BaSrCu2S2F2 in P4mm, neutral S vacancy (site 2 of 2), 32-atom cell / r²SCAN / average outward relaxation of the first-neighbor shell around the defect: -0.260 Å / largest atomic shift in the host crystal: 0.286 Å
langasite Ba3Fe3O14Si2Ta, V_O (q = 0) center (site 1 of 3), 46-atom cell / HSE (remark: not the ground state) / average outward relaxation of the first-neighbor shell around the defect: -0.152 Å / largest atomic shift in the host crystal: 0.152 Å
HfWZn4 in F-43m, no. 216, W_Hf (q = 0) center, 24-atom cell / r²SCAN / average outward relaxation of the first-neighbor shell around the defect: -0.040 Å / largest atomic shift in the host crystal: 0.119 Å
CoPt3Si4Ti4 in Pm, no. 6, V_Ti (q = 0) center (next to 1 Co, 5 Pt, 5 Si and 4 Ti), 24-atom cell / r²SCAN / average outward relaxation of the first-neighbor shell around the defect: -0.013 Å / largest atomic shift in the host crystal: 0.109 Å
CoPS (cobalt phosphosulfide) in Pmn21, no. 31, S_P (q = 0) center, 24-atom cell / r²SCAN / average outward relaxation of the first-neighbor shell around the defect: 0.008 Å / largest atomic shift in the host crystal: 0.028 Å
trigonal barium disilicide, V_Ba (q = 0) center, 27-atom cell / r²SCAN / average outward relaxation of the first-neighbor shell around the defect: 0.044 Å / largest atomic shift in the host crystal: 0.126 Å
CsMg2Cd2As3 in P4mm, neutral Cs vacancy, 32-atom cell / r²SCAN / average outward relaxation of the first-neighbor shell around the defect: -0.007 Å / largest atomic shift in the host crystal: 0.103 Å
AsBiSr in Cmcm, no. 63, As_Bi (q = 0) center, 30-atom cell / r²SCAN / average outward relaxation of the first-neighbor shell around the defect: -0.109 Å
anhydrous phase B-type Ge5Mg14O24, V_Mg (q = 0) center (site 6 of 6), 86-atom cell / r²SCAN / average outward relaxation of the first-neighbor shell around the defect: 0.141 Å / largest atomic shift in the host crystal: 0.259 Å
Cl4Hg2K2O3S in P21/m, no. 11, V_O (q = 0) center (2-fold site), 24-atom cell / HSE / average outward relaxation of the first-neighbor shell around the defect: -0.248 Å / largest atomic shift in the host crystal: 0.433 Å
P3Pd6Y2 in P31m, no. 157, Y_Pd (q = 0) center (3-fold site), 33-atom cell / r²SCAN / average outward relaxation of the first-neighbor shell around the defect: 0.134 Å / largest atomic shift in the host crystal: 0.323 Å
Ag3In5Sn in Cm, no. 8, Ag_In (q = 0) center (site 3 of 5), 27-atom cell / r²SCAN / average outward relaxation of the first-neighbor shell around the defect: -0.057 Å / largest atomic shift in the host crystal: 0.194 Å
Co9YZr2 in R3m, no. 160, Y_Co (q = 0) center (site 5 of 5), 36-atom cell / GGA-PBEsol / average outward relaxation of the first-neighbor shell around the defect: 0.140 Å / largest atomic shift in the host crystal: 0.301 Å
AlGa4In2Sb7 in Imm2, no. 44, Al_In (q = 0) center, 28-atom cell / r²SCAN / average outward relaxation of the first-neighbor shell around the defect: -0.123 Å / largest atomic shift in the host crystal: 0.139 Å
Li2SnF6 (lithium hexafluorostannate) in P42/mnm, no. 136, V_F (q = 0) center (site 1 of 2), 36-atom cell / r²SCAN / average outward relaxation of the first-neighbor shell around the defect: 0.137 Å / largest atomic shift in the host crystal: 0.331 Å
BeZnTe2 in Cm, neutral Te vacancy (site 3 of 4), 32-atom cell / r²SCAN / average outward relaxation of the first-neighbor shell around the defect: -0.106 Å / largest atomic shift in the host crystal: 0.837 Å
Hf3Pt2S3Se7 in P3m1, no. 156, V_Pt (q = 0) center (next to 6 S), 45-atom cell / r2SCAN+D3(BJ) / average outward relaxation of the first-neighbor shell around the defect: 0.168 Å / largest atomic shift in the host crystal: 0.257 Å
BaO4SiSr in P21/m, no. 11, V_O (q = 0) center (site 1 of 3), 28-atom cell / r²SCAN / average outward relaxation of the first-neighbor shell around the defect: -0.152 Å / largest atomic shift in the host crystal: 0.181 Å
As3Ti5 in P63/mcm, no. 193, V_As (q = 0) center, 32-atom cell / r²SCAN / average outward relaxation of the first-neighbor shell around the defect: -0.072 Å / largest atomic shift in the host crystal: 0.282 Å
NbPdGe in P-62m, neutral Pd-on-Ge antisite (next to 6 Nb and 3 Pd), 27-atom cell / r²SCAN / average outward relaxation of the first-neighbor shell around the defect: -0.002 Å / largest atomic shift in the host crystal: 0.122 Å
HgPd5Se in P4/mmm, no. 123, V_Pd (q = 0) center (12-fold site), 28-atom cell / r²SCAN / average outward relaxation of the first-neighbor shell around the defect: -0.020 Å / largest atomic shift in the host crystal: 0.088 Å
ordered In0.375Ga0.125Al0.5N in P-4, no. 81, V_N (q = 0) center (next to 2 Al, 1 Ga and 1 In), 32-atom cell / r²SCAN / average outward relaxation of the first-neighbor shell around the defect: 0.001 Å / largest atomic shift in the host crystal: 0.335 Å
LaFeO3 in Imma, neutral Fe-on-La antisite, 40-atom cell / r²SCAN / average outward relaxation of the first-neighbor shell around the defect: -0.065 Å / largest atomic shift in the host crystal: 0.603 Å
Ba2Ti5O9 in P4/mmm, neutral O vacancy (site 1 of 4), 32-atom cell / r²SCAN / average outward relaxation of the first-neighbor shell around the defect: 0.004 Å / largest atomic shift in the host crystal: 0.028 Å